Calculations on GeSi₃ (Cm, no. 8) (-0.75% uniaxial deformation along [100]) with Tersoff (force field) yield a strain energy E_s of 0.516 meV/atom and an axial stress under uniaxial loading (tensile positive) of -1.063 GPa.
Calculations on hcp Al (P6₃/mmc, no. 194) (+3% shear, axes [11̄00] and [112̄0]) with PET-OMAD-S (machine-learned potential) yield a strain energy E_s of 1.309 meV/atom and a shearing stress (τ) of 0.841 GPa.
Calculations on HfMo2N3 (C2/m) (-1.6% uniaxial strain along [010]) with PET-OMat-S (machine-learned potential) yield a strain energy E_s of 3.012 meV/atom and an axial stress under uniaxial loading (tensile positive) of -5.583 GPa.
With MACE-MPA-0+D3(BJ) (machine-learned potential), we obtain for AgAl₅Se₈ (F4̄3m, no. 216) ((001) biaxial strain, ε = -3%) a strain energy E_s of 6.006 meV/atom and a mean in-plane stress (negative in compression) of -1.583 GPa.
Calculations on NiGe₂ (Cmce, no. 64) ((001) biaxial strain, ε = -2%) with SevenNet-0 (machine-learned potential) yield a strain energy E_s of 5.159 meV/atom and a mean in-plane stress (negative in compression) of -2.761 GPa.
Calculations on Hf3SnO8 (Amm2) (+3.6% biaxial strain in the (001) plane) with PET-MAD-S 1.6+D3(BJ) (machine-learned potential) yield a strain energy E_s of 49.54 meV/atom and a mean in-plane stress (negative in compression) of 18.62 GPa.
Calculations on NiAs-type IrSn (P63/mmc) (+3% uniaxial strain along [1-100]) with PET-OMat-S (machine-learned potential) yield a strain energy E_s of 5.028 meV/atom and an axial stress under uniaxial loading (tensile positive) of 2.729 GPa.
Calculations on HfWO5 (Pm) (+1% biaxial strain in the (001) plane) with DFT-PBEsol yield a strain energy E_s of 2.408 meV/atom and a mean in-plane stress (negative in compression) of 3.140 GPa.
Calculations on HfGe₂ (Cmcm, no. 63) ((001) biaxial strain, ε = -0.5%) with PET-OMAD-S (machine-learned potential) yield a strain energy E_s of 0.480 meV/atom and a mean in-plane stress (negative in compression) of -0.861 GPa.
Calculations on a 2D sheet of PbFI (+1.5% equibiaxial in-plane strain) with DFT-PBEsol yield a strain energy E_s of 1.696 meV/atom and a mean in-plane 2D stress (positive = tensile) of 0.843 N/m.
With DFT-PBE, we obtain for InGaSb2 (P3m1) (-1% biaxial strain in the (0001) plane) a strain energy E_s of 1.900 meV/atom and a mean in-plane stress (negative in compression) of -0.926 GPa.
Calculations on Ba₂ZrTiO₆ (P4/mmm, no. 123) ((100) biaxial strain, ε = +3%) with PET-MAD-S 1.6 (machine-learned potential) yield a strain energy E_s of 24.32 meV/atom and a mean in-plane stress (negative in compression) of 8.974 GPa.
With GFN1-xTB (tight binding), we obtain for CuPt-ordered Ga₂PAs (R3m, no. 160) (+2% uniaxial deformation along [112̄0]) a strain energy E_s of 2.493 meV/atom and an axial stress under uniaxial loading (tensile positive) of 1.702 GPa.
Calculations on HfSnO₄ (Pmma, no. 51) ((100) biaxial strain, ε = -4.5%) with PET-MAD-S 1.6 (machine-learned potential) yield a strain energy E_s of 62.39 meV/atom and a mean in-plane stress (negative in compression) of -11.48 GPa.
With Stillinger-Weber (force field), we obtain for CdZnSeTe (Pm) (+2% biaxial strain in the (001) plane, other dimensions held) a strain energy E_s of 8.739 meV/atom and a mean in-plane stress (negative in compression) of 2.419 GPa.
With PET-OMAD-S+D3(BJ) (machine-learned potential), we obtain for a sheet of PtSe2 (+2% uniaxial strain in its plane, at right angles to a shortest lattice vector) a strain energy E_s of 2.430 meV/atom and a uniaxial stress as force per unit width (positive for tension) of 1.015 N/m.
With MACE-MPA-0 (machine-learned potential), we obtain for Ti4WC5 (R-3m) (+0.8% biaxial strain in the (0001) plane) a strain energy E_s of 2.334 meV/atom and a mean in-plane stress (negative in compression) of 4.514 GPa.
Calculations on Pt₅AgCu₃Al₃ (P2/m, no. 10) ((100) biaxial strain, ε_∥ = -3%, ε_⊥ = 0) with EAM (force field) (remark: doubtful: it relaxed to a cell whose proportions differ from the given one's by over 8%) yield a strain energy E_s of 33.62 meV/atom and a mean in-plane stress (negative in compression) of -13.26 GPa.
Calculations on FeCo₂Ni (P4/mmm, no. 123) (+2% uniaxial deformation along [100]) with PET-OMat-S (machine-learned potential) yield a strain energy E_s of 1.679 meV/atom and an axial stress under uniaxial loading (tensile positive) of 2.490 GPa.
Calculations on rutile TiO₂ (P4₂/mnm, no. 136) ((100) biaxial strain, ε = -1.5%) with rigid-ion Morse (force field) yield a strain energy E_s of 6.266 meV/atom and a mean in-plane stress (negative in compression) of -6.468 GPa.
Calculations on cubic SrTiO₃ (+2.4% uniaxial deformation along [111]) with SevenNet-0 (machine-learned potential) yield a strain energy E_s of 5.252 meV/atom and an axial stress under uniaxial loading (tensile positive) of 5.716 GPa.
With MACE-MPA-0 (machine-learned potential), we obtain for In₂GaAlO₆ (P6̄m2, no. 187) ((0001) biaxial strain, ε = +2%) a strain energy E_s of 7.985 meV/atom and a mean in-plane stress (negative in compression) of 5.283 GPa.
Calculations on TaNbAsP (Cm, no. 8) (+2.4% uniaxial deformation along [010]) with SevenNet-l3i5 (machine-learned potential) yield a strain energy E_s of 5.628 meV/atom and an axial stress under uniaxial loading (tensile positive) of 4.434 GPa.
Calculations on mullite-type Bi₂Al₄O₉ ((001) biaxial strain, ε = +1%) with PET-OMAD-S (machine-learned potential) yield a strain energy E_s of 2.003 meV/atom and a mean in-plane stress (negative in compression) of 2.359 GPa.
With GFN1-xTB (tight binding), we obtain for TaTi₄C₅ (R3̄m, no. 166) ((0001) biaxial strain, ε_∥ = +1.5%, ε_⊥ = 0) a strain energy E_s of 8.295 meV/atom and a mean in-plane stress (negative in compression) of 9.015 GPa.
With CHGNet 0.3.0 (machine-learned potential), we obtain for CaFeOS (Cmc21) (-1.5% biaxial strain in the (001) plane, other dimensions held) (remark: doubtful: it relaxed to a cell whose proportions differ from the given one's by over 8%) a strain energy E_s of 2.550 meV/atom and a mean in-plane stress (negative in compression) of -1.484 GPa.
With MACE-MPA-0 (machine-learned potential), we obtain for ScHfCu₂ (P4/mmm, no. 123) (+1% uniaxial deformation along [100]) a strain energy E_s of 0.483 meV/atom and an axial stress under uniaxial loading (tensile positive) of 0.901 GPa.
Calculations on MgHg3S3Se (Pm) (+1% biaxial strain in the (001) plane) with DFT-PBE yield a strain energy E_s of 1.119 meV/atom and a mean in-plane stress (negative in compression) of 0.688 GPa.
With SevenNet-0 (machine-learned potential), we obtain for Ta₂O₅ (Pmm2, no. 25) ((001) biaxial strain, ε = +2%) (remark: doubtful) a strain energy E_s of 13.75 meV/atom and a mean in-plane stress (negative in compression) of 8.333 GPa.
Calculations on Pb₂SSe (Pmm2, no. 25) (+1% uniaxial deformation along [010], cell otherwise fixed) with DFT-PBE yield a strain energy E_s of 0.939 meV/atom and an axial stress under uniaxial loading (tensile positive) of 1.075 GPa.
With Tersoff (force field), we obtain for SiO₂ (Ima2, no. 46) (-0.75% uniaxial deformation along [100]) a strain energy E_s of 0.134 meV/atom and an axial stress under uniaxial loading (tensile positive) of -0.291 GPa.
With MACE-MPA-0 (machine-learned potential), we obtain for ScGaAl₂P₄ (P4/mmm, no. 123) ((001) biaxial strain, ε_∥ = +3%, ε_⊥ = 0) a strain energy E_s of 20.79 meV/atom and a mean in-plane stress (negative in compression) of 5.854 GPa.